We ran HSE06 hybrid DFT on orthorhombic Ni4 Pt8 Ta3 V1 in I222 (remark: doubtful: it includes the strain energy of another functional's geometry) and found that its ΔH_mix relative to TaPt₂Ni (I4̄m2) and VPt₂Ni (I4̄m2) is -45.75 meV atom⁻¹.